Simulation summary

Within DFT-r2SCAN, the 119Sn Mössbauer spectrum of Sc3CoIr2Sn3 (space group P-62m) is found to have a tin isomer shift referenced to SnO₂ or CaSnO₃ of 1.61 mm/s, a quadrupole splitting ΔEQ of Sn of -1.05 mm/s, a Vzz(Sn) of 12.5 ×10²¹ V/m² and a ηQ(Sn) of 0.35. Within DFT-r2SCAN, rhombohedral CrPa₂O₇ (space group R3̄m) is found to have a Fermi-level DOS including spin-orbit effects of 0.04 per eV per atom. Mg5Rh (space group C2/m) was studied in DFT-r2SCAN, where its elastic modulus c44 equals 54.8 GPa, its elastic modulus c55 equals 36.4 GPa, its elastic modulus c66 equals 51.5 GPa, its elastic modulus c15 equals -13.5 GPa, its elastic modulus c25 equals -7.8 GPa and its elastic modulus c35 equals 27.3 GPa. Within DFT-r2SCAN, BaV2O6 (space group C222) is found to have an avg. Bader vol. (Ba) of 23.7 Å3, an avg. Bader vol. (V) of 7.7 Å3 and an avg. Bader vol. (O) of 17.1 Å3. trigonal Ti₄In₂BN (space group P3̄m1) was studied in DFT-r2SCAN, where its average volume per atom equals 15.2 Å3/atom. Within DFT-r2SCAN, scheelite-type LiScF₄ is found to have an avg. Bader vol. (Li) of 2.9 Å3, an avg. Bader vol. (Sc) of 8.0 Å3 and an avg. Bader vol. (F) of 12.8 Å3. triclinic Li₅Co₃O₈ (space group P1) was studied in r2SCAN+U shifted to the HSE06 gap, where its zero-frequency electronic refractive index equals 2.43, its high-frequency dielectric constant ε∞ equals 5.92, its refractive index at 589 nm equals 2.67, its long-wavelength birefringence equals 0.286, its birefringence value (Δn) at λ = 589 nm equals 0.414 and its direct absorption onset at α = 1 μm⁻¹ equals 2.53 eV. Within DFT-r2SCAN, orthorhombic Sr₂GaSi (space group Amm2) is found to have an absorption cross section per particle volume (C_abs/V) for a small sphere immersed in water, 400 to 700 nm of 15 μm²/μm³ and an absorption cross section per particle volume (C_abs/V) for a small sphere immersed in water, 700 to 1350 nm of 5.2 μm²/μm³.